First-principles data

## bare amorphous InGaZnO4, band of the Al-O stretch of O bonded to Al and two Zn (one mode per cell) at the reacting site after the step AlMe2* → AlMe* + Me* (earlier: AlMe3 monomer dissociates at its bond to Me), 1.2 nm² cell
rev-vdW-DF2 results
remark: not checked against measurements; one small patch, and a learned potential made the glass; the product may have lower forms
I_IR per cell (E ⊥ surface): 64 km/mol

## α-cristobalite SiO2(101) with 4.9 single silanols per nm², band of the bend of OH bonded to Hf and Si (mixed with the wag of NH2 bonded to Hf and N; one mode per cell) at the reacting site after the step O-HfCl3* + N2H4 → O-HfCl2(NHNH2)* + HCl (earlier: HfCl4 binds at O-H and loses Cl as HCl), 1.6 nm² cell
rev-vdW-DF2 results
remark: not checked against measurements; the product may have lower forms
I_IR per cell (E ⊥ surface): 250 km/mol

## hydroxylated α-Al2O3(0001), with 15.3 bridging OH per nm², band of the bend of OH bonded to Mo (one mode per cell) at the reacting site after the step O-MoCl4* + H2O → O-MoCl3(OH)* + HCl (earlier: MoCl5 binds at O-H and loses Cl as HCl), 1.4 nm² cell
DFT (PBEsol) results
remark: not checked against measurements; the product may have lower forms
I_IR per cell (E ⊥ surface): 2.5 km/mol

## dimerized Si(100) slab (2×1 reconstruction, one terminal H per dimer atom), band of the skeletal bend at CH bonded to two C and Si (mixed with the Si-C stretch of CH bonded to two C and Si; bend of CH bonded to two C; the lower in wavenumber of 2 such; one mode per cell) at the reacting site after the step Si-H* + CoCp2 → Si-C5H5* + CoH(C5H5), slab model with a cell area of 1.2 nm²
DFT (PBEsol) results
remark: not checked against measurements; the product may have lower forms
I_IR per cell (E ⊥ surface): 22 km/mol